Computed values

alpha-quartz BeF2 [P3121], (0001) surface, 10.6 Å film by DFT (LDA) (remark: doubtful: it includes the strain energy of another functional's geometry) => surface energy 1.36 J/m²